| compound | space group | system | method | remark | highest optical phonon frequency at Γ [cm^-1] | experiment |
|---|---|---|---|---|---|---|
| tetragonal YPt3P (yttrium platinum phosphide) | P4mm, no. 99 | -1% biaxial strain in the (001) plane | PET-MAD-S 1.6 (machine-learned potential) | without LO-TO splitting | 432 | - |
| rhombohedral CsAgF6 (cesium silver fluoride) | R-3m, no. 166 | at 1.5 GPa | r2SCAN meta-GGA | without LO-TO splitting | 638 | - |
| orthorhombic LaGaO3 | Pnma | +1.5% biaxial strain in the (001) plane | r2SCAN meta-GGA | without LO-TO splitting | 683 | - |
| In4PAs3 | P3m1 | - | GFN1-xTB (tight binding) | without LO-TO splitting | 335 | - |
| gamma-indium monoselenide | - | +2.4% biaxial strain in the (0001) plane, other dimensions held | rev-vdW-DF2 | without LO-TO splitting | 207 | unstrained InSe (γ (3R), R3m): highest zone-centre phonon 225 cm⁻¹ (single crystal, A1 nonpolar mode, Raman scattering) |
| monoclinic ordered K0.5Rb0.5TlO | Cm, no. 8 | -1.6% biaxial strain in the (010) plane | GGA-PBEsol | without LO-TO splitting | 362 | - |
| orthorhombic ordered Zr2Sn0.5Ge0.5 | Imma, no. 74 | - | PET-OMat-S (machine-learned potential) | without LO-TO splitting | 248 | - |
| PbMg3SeTe3 | Pmm2 | - | GGA-PBEsol | without LO-TO splitting | 266 | - |
| TiPt4Al | Cmmm | +3% biaxial strain in the (001) plane | HSE06 hybrid DFT | without LO-TO splitting | 372 | - |
| Heusler GaRu2Nb | - | - | DFT-LDA | without LO-TO splitting | 242 | - |
| rhombohedral Al7N2P5 | R3m, no. 160 | - | r2SCAN meta-GGA | without LO-TO splitting | 743 | - |
| Y2Zn | I4/mcm | - | MACE-MPA-0 (machine-learned potential) | without LO-TO splitting | 145 | - |
| orthorhombic Mo-Co compound MoCo2 | Immm, no. 71 | +2% biaxial strain in the (001) plane | r2SCAN meta-GGA | without LO-TO splitting | 256 | - |
| triclinic Nb2TiSnS8 (niobium titanium tin sulfide) | P-1, no. 2 | -1.5% uniaxial strain along [001] | rVV10 | without LO-TO splitting | 325 | - |
| monoclinic RhInO4 (rhodium indium oxide) | P21/c, no. 14 | - | SevenNet-l3i5 (machine-learned potential) | without LO-TO splitting | 621 | - |
| trigonal BaLaAg2Sb2 (barium lanthanum silver antimonide) | P-3m1, no. 164 | - | PET-MAD-S 1.6 (machine-learned potential) | without LO-TO splitting | 150 | - |
| monoclinic tungsten trifluoride | C2/m, no. 12 | +2.4% biaxial strain in the (001) plane, other dimensions held | r²SCAN+rVV10 | without LO-TO splitting | 587 | - |
| trigonal ZnPb2Se3 (zinc lead selenide) | P-3m1, no. 164 | - | r2SCAN meta-GGA | without LO-TO splitting | 163 | - |
| orthorhombic Lu3C (lutetium carbide) | Immm, no. 71 | - | HISS | without LO-TO splitting | 405 | - |
| triclinic Ga3In3SeS2Te3 | P1, no. 1 | - | r²SCAN+D3(BJ) | without LO-TO splitting | 303 | - |
| Ca2RhCuGa | Imm2 | - | MACE-MPA-0 (machine-learned potential) | without LO-TO splitting | 203 | - |
| orthorhombic Ti-Nb-Ru-Ga compound TiNbRu3Ga | Amm2, no. 38 | -1.5% uniaxial strain along [001] | PET-OMat-S (machine-learned potential) | without LO-TO splitting | 271 | - |
| monoclinic ordered Sr2SnTe0.5Se2.5 | C2/m, no. 12 | - | MACE-MPA-0 (machine-learned potential) | without LO-TO splitting | 180 | - |
| Zn3Y | Pm-3m | - | HSE12 | without LO-TO splitting | 185 | - |